{"formula": "Sc12Co6Al", "sg": "Im-3", "case": "(301) surface", "xc": "r2SCAN", "E_vac − EF [eV]": 3.2}